Simulation summary

[r2SCAN molecular dynamics] initially bare monoclinic HfO2(-111), then modified (O replaced by 2 F: 0.8 per nm²), recoil ejection of F from the surface, kick along the outward normal to the F atom, which has 3 F-Hf bonds to the surface and is outermost, 1.31 nm² cell at 0 K, one trajectory after a recoil of 7.889 eV: peak magnitude of the restoring force acting on the F recoil = 2.83 eV/Å, F rise at F_max = 0.63 Å, outgoing angle θ_out measured from the normal as the F gets clear of the surface = 8 degrees, tangential kinetic energy of the fluorine atom as it breaks free of the surface = 0.05 eV, kinetic energy of the substrate when F clears the surface = 0.33 eV, maximum substrate atom displacement at the moment of F escape = 0.32 Å